Calculated properties

At the HSE06 on r²SCAN geometries level, an O atom (bonded to 1 In and 2 Ga; 2.80 Å from the defect) at interstitial H (charge +1; as a hydroxyl; nearest metals In at 2.6 Å, In at 2.6 Å, In at 2.7 Å, Ga at 2.8 Å and Ga at 2.8 Å) in amorphous InGaZnO4 of low density (5.53 g/cm³) (remark: such values missed their lab check; a learned potential made the glass; includes a lasting rearrangement of the glass) shows a quadrupole coupling C_Q of ¹⁷O of 6.36 MHz. According to r²SCAN on HSE06 geometries, a carbon–phosphorus defect pair (C_{N}–P_{Si}) in beta-trisilicon tetranitride (charge -1, spin 1/2, on the N site with 3 Si at a mean 1.74 Å, about Cs symmetry, nucleus: Si with 4 N at 1.71 to 1.74 Å, 5.87 Å from the atom with the most spin, mean of 2 alike) (remark: this charge is never the stable one) has a net spin on the atom (in its Voronoi cell) of 0.007 electrons. According to ωB97M-V//ωB97X-D3(BJ), the gas-phase dissociative ionization e⁻ + allyl → CH2=C=CH2⁺ + H + 2 e⁻ (parent molecule: allyl radical) (remark: not checked against measurements) has a thermochemical threshold energy at 0 K of 11.82 eV. According to B2GP-PLYP-D3(BJ)//ωB97X-D3(BJ), the gas-phase dipolar dissociation e⁻ + IrF₃(NH₂) → IrF₃⁻ + NH₂⁺ + e⁻ (remark: not checked against measurements; a ground state's spin is unsure) has a thermochemical threshold energy at 0 K of 11.27 eV.